DFT results

Within DD-RSH-CAM with spin-orbit coupling, SrMgSi [Pnma] is found to have a calculated excess of the least direct gap over the band gap by DD-RSH-CAM of 0.04 eV.
Within DD-RSH-CAM with spin-orbit coupling, BeNaSb [P63/mmc, No. 194] is found to have a calculated excess of the least direct gap over the band gap by DD-RSH-CAM of 0.82 eV.
Within DD-RSH-CAM with spin-orbit coupling, MgCsCl3 [P63/mmc, No. 194] is found to have a calculated excess of the least direct gap over the band gap by DD-RSH-CAM of 0.00 eV.
NaMgAs [P4/nmm] was studied in DD-RSH-CAM with spin-orbit coupling, where its calculated excess of the least direct gap over the band gap by DD-RSH-CAM equals 0.00 eV.
Al3BN4 [Pm, No. 6] was studied in DD-RSH-CAM, where its calculated excess of the least direct gap over the band gap by DD-RSH-CAM equals 0.00 eV.
Within DD-RSH-CAM with spin-orbit coupling, InSbSe3 [Pnma, No. 62] is found to have a calculated excess of the least direct gap over the band gap by DD-RSH-CAM of 0.15 eV.
Within DD-RSH-CAM with spin-orbit coupling, K2Tl4C3O9 [Cm, No. 8] is found to have a calculated excess of the least direct gap over the band gap by DD-RSH-CAM of 0.13 eV.
Ga2SeS [P-3m1, No. 164] was studied in DD-RSH-CAM with spin-orbit coupling, where its calculated excess of the least direct gap over the band gap by DD-RSH-CAM equals 0.27 eV.
Within DD-RSH-CAM with spin-orbit coupling, matlockite PbClF is found to have a calculated excess of the least direct gap over the band gap by DD-RSH-CAM of 0.13 eV.
Within DD-RSH-CAM with spin-orbit coupling, InNaS2 [R-3m, No. 166] is found to have a calculated excess of the least direct gap over the band gap by DD-RSH-CAM of 0.23 eV.
Within DD-RSH-CAM, Al2BeS4 [Pnma, No. 62] is found to have a calculated excess of the least direct gap over the band gap by DD-RSH-CAM of 0.00 eV.
Within DD-RSH-CAM with spin-orbit coupling, In2Se2S [Cm, No. 8] is found to have a calculated excess of the least direct gap over the band gap by DD-RSH-CAM of 0.13 eV.
Within DD-RSH-CAM with spin-orbit coupling, BiTlCs2F6 [Fm-3m, No. 225] is found to have a calculated excess of the least direct gap over the band gap by DD-RSH-CAM of 0.00 eV.
Within DD-RSH-CAM with spin-orbit coupling, AgKSe [P-6m2, No. 187] is found to have a calculated excess of the least direct gap over the band gap by DD-RSH-CAM of 0.17 eV.
LuLaO3 [R3c, No. 161] was studied in DD-RSH-CAM with spin-orbit coupling, where its calculated excess of the least direct gap over the band gap by DD-RSH-CAM equals 0.16 eV.
N2H8S4 [P21212, No. 18] was studied in DD-RSH-CAM, where its calculated excess of the least direct gap over the band gap by DD-RSH-CAM equals 0.16 eV.